DFT results

Crystal	Symmetry	Case	Functional	Remark	Result
surface dissociation step RhI₃* + * → RhI₂* + I* on Al/Rh-terminated RhAl(110)	-	-	harmonic transition-state theory on r²SCAN+rVV10//rev-vdW-DF2	the same calculation in rev-vdW-DF2 missed its lab check on barriers	log10 of the forward rate constant in s⁻¹ (200 °C) 11.3; log10 of the forward rate constant in s⁻¹ (300 °C) 11.5; log10 of the forward rate constant in s⁻¹ (400 °C) 11.6; log10 of the backward rate constant in s⁻¹ (300 °C, per site at unit coverages) 9.1; log10 of the reaction probability per collision from the gas (300 °C) 0.0
CH₃C(CH)O(ads) → CH₃CCH(ads) + O(ads) on Si-terminated CoSi₂(111)	-	-	RPBE//rev-vdW-DF2	-	activation barrier from the adsorbed reactant 1.50 eV
hydroxylated monoclinic ZrO2(-111), with 4.5 bridging OH per nm²	-	N atom (in C4H13N2OZr; bonded to 2 C and Zr) of the adsorbed product of the step O-Zr(NMe2)3* + H2O → O-Zr(NMe2)2(OH)* + HNMe2 (earlier: Zr(NMe2)4 binds at O-H and loses NMe2 as HNMe2), coverage 0.75 per nm²	PBEsol ΔSCF on r²SCAN+rVV10 geometries	its lab check passed, but had no case like this; the product may have lower forms	core-level N 1s binding energy (from the vacuum level of the adsorbate-free surface, calibrated to one measured line) 402.56 eV
Rh(110) slab with a single W-for-Rh substitution at 4.0 Å depth	-	-	rev-vdW-DF2	-	height of W above the clean surface's top atoms -3.92 Å; displacement of W from the lattice site 0.03 Å; distance from W to the nearest Rh 2.65 Å; Bader charge of W 1.09 e; largest displacement of a host atom 0.08 Å
nickel diffusion along the Σ5 (310)[001] symmetric tilt grain boundary in fcc copper	-	-	RPBE	the same calculation in r2SCAN missed its lab check	energy of the substitutional Ni above the most stable state of Ni there 0.00 eV; energy of the pair of substitutional Ni and a vacancy on Cu sites above the most stable state of Ni there 0.58 eV; energy of the Ni interstitial or interstitialcy above the most stable state of Ni there 0.27 eV
gas-phase reaction Co(MeCp)(cod) + NH3 → Co(NH2)(cod) + MeCpH	-	cod: 1,5-cyclooctadiene	PBE0-D3(BJ)	not checked against measurements; the products need a change of spin; the barrier from the reactants' complex may be much higher	activation enthalpy at 298 K (one step, from separated reactants) 194.8 kJ/mol; activation entropy at 298 K and 1 bar (one step, from separated reactants) -137 J/(mol K)
clean (110) facet of W	-	reaction HfCp2Me2 → Hf(C5H5)2Me* + Me* (HfCp2Me2 = bis(cyclopentadienyl)dimethylhafnium) at a full inhibitor layer of ethanol (bound by EtOH → C2H5O* + ½ H2; 6.7 per nm²), less one molecule per cell,, 10 Pa gas pressure, 1.48 nm² cell	transition-state theory on rev-vdW-DF2//r²SCAN+rVV10	not checked against measurements; an unconfirmed saddle; the reference layer relaxed to a lower form; with estimated vibrations	Arrhenius activation energy of the reaction from the adsorbed state (250 °C) 2.18 eV; log10 of the rate constant of the reaction from the adsorbed state in s⁻¹ (250 °C) -11.0; log10 of the forward rate per site in s⁻¹, ignoring the reverse reaction (250 °C) -20.4
silver	No. 225	Cu_Ag–V_Ag center, ground-state configuration along the migration path	DFT (r2SCAN)	a rival form or path lies close; the same calculation in PBEsol missed its lab check	isotropic principal value of the elastic dipole (positive if it expands the crystal) -7.2 eV
isolated neutral Ga–Ba diatomic system	-	collision treated classically, repulsive wall only, lowest state found, as a function of relative translational energy	scalar-relativistic PBE0	not checked against measurements	momentum-transfer cross section (at 100 eV) 4.94 Å²; momentum-transfer cross section (at 300 eV) 3.01 Å²; momentum-transfer cross section (at 1000 eV) 1.67 Å²; momentum-transfer cross section (at 3000 eV) 0.880 Å²
Ir(111) with 3.9×10¹⁴ cm⁻² F adsorbed on the terrace	-	etch step *IrF4 + *F → IrF5(g) (the Ir is an adatom, and takes F from the terrace), 1.02 nm² slab cell	transition-state theory on r²SCAN+rVV10	not checked against measurements; the products lie above the transition state	log10 of the rate constant of crossing the barrier in s⁻¹ (25 °C) 0.9; log10 of the rate constant of crossing the barrier in s⁻¹ (250 °C) 6.2; log10 of the rate constant of crossing the barrier in s⁻¹ (600 °C) 9.0
gas-phase dissociative electron attachment e⁻ + InH2(OSiMe3) → InH(OSiMe3) + H⁻	-	-	r²SCAN-D4//ωB97X-D3(BJ)	not checked against measurements	thermochemical threshold energy at 0 K 2.10 eV
a-InGaZnO₄ obtained at a quenching rate of 3 K ps⁻¹	-	O atom (bonded to 2 In and 2 Ga; 2.91 Å from the defect) at an O vacancy holding one H (charge +1; as H on metal; the missing O was bonded to 3 In; nearest metals In at 2.1 Å, In at 2.1 Å, In at 2.2 Å, Zn at 2.9 Å and Ga at 3.4 Å)	HSE06 on r²SCAN geometries	such values missed their lab check; a learned potential made the glass	quadrupole coupling C_Q of ¹⁷O -3.67 MHz
gaseous Hf(MeCp)2Me(OMe)⁺	-	doublet, cation of: methoxo(methyl)bis(methylcyclopentadienyl)hafnium	ωB97X-D3(BJ)	-	MeCp-Hf-MeCp angle 132 degrees; smallest MeCp-Hf-O angle 110 degrees; largest MeCp-Hf-O angle 111 degrees
c-indium oxide	-	point defect Naᵢ, ground-state configuration along the migration path	DFT (r2SCAN)	a rival form or path lies close; not checked against measurements	relaxation volume (charge +1, Fermi level at the valence band top) 8.0 Å³; relaxation volume (charge +1, Fermi level at the conduction band bottom) 13.4 Å³
amorphous In-Ga-Zn oxide (In:Ga:Zn = 10:1:1)	-	O atom (bonded to 3 In at 2.06 to 2.15 Å), defect-free, quenched sample 3	HSE06 on r²SCAN geometries	such values missed their lab check; a learned potential made the glass	quadrupole coupling C_Q of ¹⁷O 4.76 MHz
diamond-cubic Ge	Fd-3m	C migration by the interstitial mechanism, path: the lowest for long-range travel, charge 0	DFT (r2SCAN)	this method missed its lab check	migration barrier at a hydrostatic volume change of -1.5% 0.584 eV; migration barrier at a hydrostatic volume change of +1.5% 0.542 eV; migration barrier at -2% biaxial strain in the (001) plane in the most favourable orientation 0.834 eV; migration barrier at +2% biaxial strain in the (001) plane in the most favourable orientation 0.628 eV; migration barrier at -1% strain under uniaxial stress along [110] in the most favourable orientation 0.661 eV; migration barrier at +1% strain under uniaxial stress along [110] in the most favourable orientation 0.539 eV
gaseous MoCl5(NHtBu)⁺	-	doublet, rearranged, cation of: (tert-butylamido)pentachloromolybdenum	ωB97X-D3(BJ)	the ion is at best metastable	shortest Mo-Cl distance 2.155 Å; Mo-N distance 2.174 Å
the gas-phase dissociative electron attachment e⁻ + Ta(NtBu)Br3 → Ta(NtBu)Br2⁻ + Br	-	-	B2GP-PLYP-D3(BJ)//ωB97X-D3(BJ)	not checked against measurements; a ground state's spin is unsure	thermochemical threshold energy at 0 K 3.01 eV
Mo(NH)Cl* → Mo(HCl)N* on the Mo/N-terminated β-Mo₂N(001) surface	-	-	rev-vdW-DF2	this method puts whole depositions too far uphill	reaction energy (each species adsorbed separately) 2.37 eV
gaseous SnF4(AsH3)	-	name: (arsine)tetrafluorotin	binary-encounter-Bethe (BEB) theory on Hartree-Fock orbitals with an ωB97M-V threshold	not checked against measurements	total electron-impact ionization cross section at 100 eV 10.4 Å²; total electron-impact ionization cross section at 200 eV 9.08 Å²; total electron-impact ionization cross section at 500 eV 5.77 Å²; total electron-impact ionization cross section at 1000 eV 3.61 Å²
an N dangling bond (backed by two Al and one Ga) with added H near the interface of SiO2 on the polar faces of Al0.25Ga0.75N	-	1.0 Å into the Al0.25Ga0.75N from interface 2, the N face, (000-1), of Al0.25Ga0.75N against SiO2	hybrid DFT (HSE06)	one site in one model	net spin moment (charge state 0) 0.00 μB
clean (0001) facet of Ru	-	tetrakis(dimethylamido)molybdenum adsorbed, in-plane cell area 1.01 nm²	transition-state theory on r²SCAN+rVV10	crowded by its periodic images	Arrhenius activation energy of molecular desorption (250 °C) 4.38 eV; log10 of the prefactor of molecular desorption in s⁻¹ (250 °C) 22.9; log10 of the rate constant of molecular desorption in s⁻¹ (150 °C) -29.3; log10 of the rate constant of molecular desorption in s⁻¹ (250 °C) -19.3; log10 of the rate constant of molecular desorption in s⁻¹ (350 °C) -12.6; log10 of the rate constant of molecular desorption in s⁻¹ (450 °C) -7.7
alpha-quartz silica	-	Ge_Si–N_O center, q = +1, S = 1, approximate C1 symmetry	DD-PBE0 on HSE06 geometries	such values missed their lab check; not corrected for spin contamination	zero-field splitting D (spin-spin part only) 54407 MHz; size of the zero-field splitting E (spin-spin part only) 317 MHz
beta-silicon nitride	-	point defect Nᵢ, μ_tot(q = 0) = 1 μB, μ_tot(q = -1) = 0 μB, q = -1 in a metastable atomic configuration	DFT (r2SCAN)	such energies were too low in their lab check	vertical emission energy if radiative (electron capture at charge 0) 1.82 eV; vertical photoionization energy (electron release from charge -1) 3.72 eV; vertical emission energy if radiative (hole capture at charge -1) 1.27 eV; vertical photoionization energy (hole release from charge 0) 3.16 eV
tungsten trioxide	No. 14	point defect Ge_W	DFT (r2SCAN)	-	distance from the Ge atom to its nearest neighbour, O (charge +3) 1.74 Å; displacement of the Ge atom from the lattice site (charge +3) 0.86 Å; distance from the Ge atom to its nearest neighbour, O (charge +2) 1.75 Å; displacement of the Ge atom from the lattice site (charge +2) 0.75 Å; distance from the Ge atom to its nearest neighbour, O (charge -2) 1.82 Å; displacement of the Ge atom from the lattice site (charge -2) 0.06 Å
gas-phase dissociative electron attachment e⁻ + SnCl3(OEt) → SnCl2(OEt)⁻ + Cl	-	-	B2GP-PLYP-D3(BJ)//ωB97X-D3(BJ)	not checked against measurements	thermochemical threshold energy at 0 K -0.30 eV
one Pt atom on free-standing pristine monolayer h-BN, at 6% biaxial tension	-	-	rev-vdW-DF2 on r²SCAN+rVV10 geometries	not checked against measurements	barrier to pass through the sheet from where it lands 3.65 eV
Σ5 (001) twist grain boundary in bcc Ta	-	-	DFT (PBEsol)	the same calculation in r2SCAN missed its lab check	grain boundary energy 1.314 J/m²
an isolated pair of neutral Fe and Ga atoms	-	lowest electronic state found, relative to the separate atoms	scalar-relativistic LDA	not checked against measurements	interaction energy (0.25 Å apart) 8495.7 eV; interaction energy (0.3 Å apart) 5508.5 eV; interaction energy (0.35 Å apart) 3782.1 eV; interaction energy (0.4 Å apart) 2580.5 eV; interaction energy (0.45 Å apart) 1771.5 eV; interaction energy (0.5 Å apart) 1249.0 eV
GaN(0001), with OH on three in four of the top Ga atoms and H2O on the rest	-	reaction O-H* + Hf(NMe2)4 → O-Hf(NMe2)3* + HNMe2 (first ligand exchange), 1.05 nm² cell	rev-vdW-DF2//r²SCAN+rVV10	r2SCAN+rVV10 missed its lab check on barriers; a barrierless path may exist; a lower path may exist; includes a rearrangement after desorption; the polar slab has an unscreened field	overall barrier (largest rise from any state to a later one, desorption included) 0.39 eV
gas-phase reaction VO(NH2)3 → VO(NH2)2 + NH2	-	-	PBE0-D3(BJ)	not checked against measurements	bond dissociation enthalpy at 298 K 291.9 kJ/mol; reaction entropy at 298 K and 1 bar 165 J/(mol K)
gas-phase dissociative electron attachment e⁻ + BCl2(dmp) → BCl2 + dmp⁻	-	dmp: 3-dimethylaminopropyl	PBE0-D3(BJ)//ωB97X-D3(BJ)	not checked against measurements	thermochemical threshold energy at 0 K 5.36 eV